DFT results

DFT (r2SCAN) gives Sc2TiO5 (P1) a net magnetic moment μ of 0.00 Bohr magnetons per atom. DFT-PBEsol gives LiHf2N3 (P-3m1) a net magnetic moment μ of 0.00 Bohr magnetons per atom. DFT (r2SCAN) predicts that ordered Rb<sub>0.25</sub>Li<sub>0.75</sub>O (C2/m, monoclinic) has a net magnetic moment μ of 0.00 Bohr magnetons per atom. r2SCANh predicts that MoTa<sub>6</sub>PdLa<sub>8</sub>O<sub>32</sub> (P1, triclinic) has a net magnetic moment μ of 0.00 Bohr magnetons per atom. DFT (r2SCAN) predicts that CaLaAg3 (Cmcm) has a net magnetic moment μ of 0.00 Bohr magnetons per atom. HSE06+D3 gives Sn<sub>2</sub>TeI<sub>2</sub> (R-3m, rhombohedral) a net magnetic moment μ of 0.00 Bohr magnetons per atom. DFT (r2SCAN) gives Ir<sub>2</sub>CuO<sub>6</sub> (Cmmm, orthorhombic) (remark: the magnetic order is undecided) a net magnetic moment μ of 0.00 Bohr magnetons per atom. DFT (r2SCAN) gives Al<sub>2</sub>MgSiN<sub>4</sub> (Pc, monoclinic) a net magnetic moment μ of 0.00 Bohr magnetons per atom. DFT (r2SCAN) predicts that NbBeCsSe<sub>4</sub> (I-4, tetragonal) has a net magnetic moment μ of 0.00 Bohr magnetons per atom. DFT (r2SCAN) gives Ga<sub>4</sub>PtRu<sub>2</sub> (I4/mmm, tetragonal) a net magnetic moment μ of 0.00 Bohr magnetons per atom. DFT (r2SCAN) gives BeNi<sub>2</sub>V (P4/mmm, tetragonal) a net magnetic moment μ of 0.00 Bohr magnetons per atom. r2SCAN+rVV10 gives Pt<sub>2</sub>Ba<sub>6</sub>Se (C2/m, monoclinic) a net magnetic moment μ of 0.00 Bohr magnetons per atom. DFT (r2SCAN) predicts that Al<sub>5</sub>V<sub>2</sub>Ge (P4/mmm, tetragonal) has a net magnetic moment μ of 0.00 Bohr magnetons per atom. r2SCAN+rVV10 gives Zr<sub>2</sub>HfS<sub>6</sub> (P-31m, trigonal) a net magnetic moment μ of 0.00 Bohr magnetons per atom. DFT (r2SCAN) predicts that Zr<sub>2</sub>InTl<sub>3</sub>O<sub>10</sub> (Pmc2<sub>1</sub>, orthorhombic) has a net magnetic moment μ of 0.00 Bohr magnetons per atom. DFT (r2SCAN) gives NiAuGa4 (P4/mmm) a net magnetic moment μ of 0.00 Bohr magnetons per atom. r2SCAN+rVV10 predicts that Zn<sub>4</sub>HgTeSe<sub>4</sub> (Imm2, orthorhombic) has a net magnetic moment μ of 0.00 Bohr magnetons per atom. r2SCAN+U predicts that Mg<sub>2</sub>Ca<sub>7</sub>N<sub>6</sub> (C2/m, monoclinic) has a net magnetic moment μ of 0.00 Bohr magnetons per atom. DFT (r2SCAN) gives Al<sub>2</sub>Cu<sub>3</sub>Sc (P6/mmm, hexagonal) a net magnetic moment μ of 0.00 Bohr magnetons per atom. r2SCAN+rVV10 gives Ca₃TeSeS (#156) a net magnetic moment μ of 0.00 Bohr magnetons per atom. hybrid DFT (HSE06) predicts that LiSr2AgSe2F2 (P-4m2) has a net magnetic moment μ of 0.00 Bohr magnetons per atom. DFT (r2SCAN) gives PbPt<sub>24</sub>Ni<sub>6</sub>Y (P4/mmm, tetragonal) (remark: the magnetic order is undecided) a net magnetic moment μ of 0.35 Bohr magnetons per atom. DFT (r2SCAN) predicts that MnCsN<sub>2</sub> (Cmce, orthorhombic) has a net magnetic moment μ of 0.00 Bohr magnetons per atom. DFT (r2SCAN) predicts that Al<sub>22</sub>Ni<sub>32</sub>CsTe<sub>2</sub> (P4/mmm, tetragonal) has a net magnetic moment μ of 0.00 Bohr magnetons per atom.